{"formula": "α-NiS", "sg": "P63/mmc", "xc": "r2SCAN", "density of electronic states g(E) within roughly 0.4 eV on either side of the Fermi level [states/eV per atom]": 0.705}